First-principles data

Formula & Space group & Method & Result \\
\hline
rhombohedral BaSrBiI & R3m, #160 & r2SCAN+rVV10 & D_calc 5.40 g/cc; energy relative to competing phases 11 meV/atom; crystal binding energy relative to isolated atoms 3.56 eV per atom \\
TlAgAl2Si2O8 & R3 & DFT (r2SCAN) & ΔEf -2.58 eV per atom \\
tetragonal Al2SnTe(102) & I-42d, #122 & DFT (r2SCAN) & surface energy γ 0.60 J m⁻² \\
AlB2-type titanium diboride(0001) & P6/mmm, #191 & DFT (r2SCAN) & surface energy γ 4.42 J m⁻² \\
hexagonal Mg3Ti2BeB12 & P6mm, #183 & DFT (r2SCAN) & atomic volume 8.8 Å3/atom \\
tetragonal AgZnPS4 & I-4, #82 & r2SCAN+rVV10 & modulus of elasticity in shear 16 GPa; elastic modulus 43 GPa \\
monoclinic La5Sn2O12 & C2/m, #12 & DFT (r2SCAN) & largest local moment 0.15 μB; magnetisation μ0M 0.04 T; magnitude of the spin polarisation of the Fermi-level density of states 97 % \\
tetragonal MgAl2SiAs4 & I-4, #82 & r2SCAN+rVV10 & atomic volume 22.9 Å3/atom \\